| formula | system | theory | contribution of germanium 4p atomic orbitals to the molecular orbital holding the excess electron in the relaxed anion [%] | contribution of germanium 4s atomic orbitals to the molecular orbital holding the excess electron in the relaxed anion [%] | contribution of carbon 2p atomic orbitals to the molecular orbital holding the excess electron in the relaxed anion [%] | contribution of hydrogen 1s atomic orbitals to the molecular orbital holding the excess electron in the relaxed anion [%] | RMS radius of the excess-electron orbital in the relaxed anion [angstrom] |
|---|---|---|---|---|---|---|---|
| gaseous GeMe2(vinyl) | name: dimethyl(vinyl)germanium | ωB97M-V//ωB97X-D3(BJ) | 55 | 19 | 15 | 6 | 2.0 |